First-principles data

gaseous ZnMe(NiPr2), name: (diisopropylamido)(methyl)zinc; binary-encounter-Bethe (BEB) theory on Hartree-Fock orbitals with an ωB97M-V threshold (remark: not checked against measurements); peak total electron-impact ionisation cross-section 23.8 Å²; incident electron energy at maximum ionization cross section 77 eV
clean (111) surface of copper, reaction RuO4 → RuO3* + O* at a full inhibitor layer of 2,2,6,6-tetramethyl-3,5-heptanedione (enol) (bound by Hthd → C11H19O2* + ½ H2; 1.3 per nm²), less one molecule per cell,, 1.48 nm² cell, gas at 10 Pa; transition-state theory on optB88-vdW//r²SCAN+rVV10 (remark: not checked against measurements; the inhibitors move aside, over an unknown barrier; with estimated vibrations); Arrhenius activation energy of the reaction from the adsorbed state at 250 °C 0.94 eV; log10 of the surface reaction rate constant relative to the adsorbed state, k in s⁻¹, T = 250 °C 4.1; log10 of the backward rate constant (s⁻¹) at 250 °C 9.9; log₁₀ of the forward reaction rate per surface site (s⁻¹) at 250 °C, back reaction ignored 3.9
gaseous PH2F⁻, doublet, anion of: fluorophosphine; ωB97X-D3(BJ) (remark: the ion is at best metastable); center-to-ligand P-H separation 1.420 Å; phosphorus–fluorine distance 2.022 Å; F–P–H valence angle 87 °; H–P–H valence angle 94 °
SiH2(NHtBu)2 adsorbed on TiN(111), with a full layer of O in the places of the next N, and H on one O in three, coverage 0.62 per nm², intact; rev-vdW-DF2 (remark: not checked against measurements; an idealized termination); adsorption energy E_ads (negative = exothermic) -1.18 eV
amorphous SiO2 with 4.1 OH per nm², reaction O-[C2H6ClSi]* + Ru(EtCp)2 → O-Ru(EtCp)* + [C2H6ClSi]EtCp (Ru(EtCp)2 = bis(ethylcyclopentadienyl)ruthenium) at a full inhibitor layer of dichlorodimethylsilane (bound by SiMe2Cl2 + H* → SiC2H6Cl* + HCl; 2.8 per nm²), 1.45 nm² cell, gas at 10 Pa; transition-state theory on ωB97M-V//r²SCAN+rVV10 (remark: not checked against measurements; from a constrained structure, not a true saddle; one patch of a glass that a learned potential made; the final products' energy is unknown; the slab has a lower form; with estimated vibrations); lg(r_net / s⁻¹) per site, competing pathways excluded, T = 150 °C -56.3; lg(r_net / s⁻¹) per site, competing pathways excluded, T = 250 °C -46.2; lg(r_net / s⁻¹) per site, competing pathways excluded, T = 350 °C -39.2
gas-phase abstraction Ru(C2H5)Cp(CO)2 + H → Ru(CH3CH)Cp(CO)2 + H2; r²SCAN-D4//ωB97X-D3(BJ) (remark: the same calculation in ωB97M-V missed its lab check on activation energies); doublet TS enthalpy relative to isolated reactants (T = 298 K) -14.6 kJ/mol
amorphous InGaZnO_x (In/Ga/Zn molar ratio 5/1/6), In atom (bonded to 6 O at 2.10 to 2.53 Å), defect-free, quenched sample 3; r²SCAN (remark: such values missed their lab check, which had only other elements; a learned potential made the glass); C_Q(¹¹⁵In) 303 MHz; η (EFG) 0.27
the reaction CH3CH(CH3)OH* → CH3C(CH3)OH* + H* on Ir(111) precovered with 11.6 F per nm², 1.03 nm² cell; harmonic transition-state theory on rev-vdW-DF2 (remark: this method missed its lab check on clean surfaces' barriers; the barrier may be too low, as DFT didn't follow the whole path; any barrier to entering the layer is left out; may be too fast, as any rise to the separated fragments isn't counted); log₁₀ of the reaction probability per gas-surface collision at 300 °C, without blocking by the layer 0.0
(100)-(2×1) Si₀.₅Ge₀.₅ with one H on each dimer atom, etch step (*Ge)2SiF2 + HF(g) + H2O(g) → (*Ge)SiF3 + *GeH + H2O(g) (HF breaking the Si-Ge back bond, with H2O as the proton's relay; once the site has reacted with 1 HF), at a site where one Si atom starts bonded to F at 1.60, F at 1.60, Ge at 2.37, Ge at 2.37 Å, 1.22 nm² cell; ωB97M-V//r²SCAN+rVV10 with a CCSD(T) cluster correction (remark: r2SCAN+rVV10 missed its lab check on barriers; a higher saddle may lie on the way; one random arrangement of the alloy; the saddle covers only a later part of the step); activation energy from the adsorbed state 1.35 eV; apparent activation barrier relative to the separated reactants 0.59 eV
aluminum nitride (AlN) [P6₃mc], IDB*-type inversion domain boundary on the (101̄0) plane; LDA on r²SCAN geometries (remark: not checked against measurements); fault energy per unit area 265 mJ/m²
ordered Hf₀.₅Zr₀.₅O₂ [Pc], Al-N pair (Al_Zr–N_O), an ordered alloy, in its lowest form at each charge; r²SCAN (remark: the supercell may bias an open shell's anisotropy; not checked against measurements); change in formation energy per unit tensile biaxial strain in the (001) plane for charge state +1 with the Fermi level at the valence band maximum -2 meV/%; dE^f/dε under [100] uniaxial tension, charge state +1, E_F = E_V 4 meV/%
amorphous In2O3, In atom (bonded to 5 O; to 6 O without the defect; 2.35 Å from the defect) at an O vacancy (charge 0; the missing O was bonded to 4 In; nearest metals In at 2.0 Å, In at 2.0 Å, In at 2.4 Å, In at 2.7 Å and In at 4.0 Å); r²SCAN (remark: not checked against measurements; a learned potential made the glass; it may ionize in a larger cell; with the core hole its sign may differ); In 1s binding energy shift in the initial-state approximation, relative to the In mean in the pristine film 0.47 eV; change in the atom's initial-state In 1s binding energy on introducing the defect 0.37 eV